Calculated properties

[rev-vdW-DF2] Ta(110) (clean surface), ordered monolayer of the phosphonic acid C18H39O3P (R-PO(OH)2 → RPO3* + H2, R = octadecyl), 3.72 molecules/nm², 2 per cell (remark: not checked against measurements): ΔE_rxn per molecule (vs uncoated surface + gas, negative if favourable) = -5.52 eV, energy change per unit area on reaction of the gas with the uncoated surface (negative if energy is released) = -20.6 eV/nm², work function of the surface without the monolayer = 5.05 eV
[r²SCAN-D4/SMD//B3LYP-D4] H3O⁺-assisted Si–N scission of Si(OSiH3)2(NH2)-NHSiH3 (SiON cluster model) by H3PO4 in water, associative mechanism, 3 additional explicit waters, preformed etchant complex at 1 mol/L (remark: this method missed its lab check; probably overstates the barrier, as another protonated group would leave first; ωB97M-V's Si-N barriers are far below those from measured etch rates): Gibbs free energy barrier at 25 °C (largest rise from the reactants or any preceding minimum) = 21.4 kJ mol⁻¹, log10(k_Eyring/s⁻¹) per bond at 25 °C with 1 mol/L pre-associated etchant = 9.0
[r²SCAN] amorphous indium gallium oxide with an atomic In:Ga ratio of 1:5, O atom (bonded to 3 Ga; 3.77 Å from the defect) at interstitial H (charge -1; as a hydroxyl; nearest metals In at 2.5 Å, Ga at 2.6 Å, Ga at 2.6 Å, In at 3.0 Å and Ga at 3.2 Å) (remark: such values missed their lab check; a learned potential made the glass; metals trap two of the electrons, and in HSE06 such forms are almost never as stable as charge +1): ¹⁷O QCC (C_Q) = 6.91 MHz, quadrupolar asymmetry = 0.56
[optB88-vdW//rev-vdW-DF2] reaction Ru(acac)3* → Ru(acac)2* + acac* on Al-terminated RuAl(100) precovered with 11.2 H per nm², 1.61 nm² cell, acac: acetylacetonate (remark: the same calculation in rev-vdW-DF2 missed its lab check on clean surfaces' barriers; any barrier to entering the layer is left out): transition-state energy relative to the gas-phase reactant = -4.82 eV